DFT results

Within LAK, ZrRuP in P31m (remark: doubtful: the average over energy may be far from the value at the Fermi level itself, and can even change the other way) is found to have a mean density of states in a window of roughly ±0.4 eV centred on EF of 0.466 states/eV per atom.
Within r2SCAN+D3(BJ), a neutral Zn vacancy (site 3 of 3) in Y2AgZn4Al3 in P-4m2 (30-atom cell, from the pure elements) (remark: doubtful) is found to have a formation energy of 1.15 eV.
Within r2SCAN meta-GGA, zinc incorporated on the aluminum sublattice (ZnAl) in Al₂Pt₂MgCa in P3̄m1 (on 1 of 12 sublattice sites) is found to have a cell parameter a of 4.374 angstrom, a c of 6.848 angstrom, a ⟨dNN⟩ (dopant site, 7-fold coordination) of 2.703 angstrom and a change in average atomic volume of -0.020 %.
Within r2SCAN+SOC, a (110)-oriented surface of ZnBa₃N₂O in P4/mmm (film thickness 8.6 Å) is found to have a CBM depth below vacuum of 1.63 eV.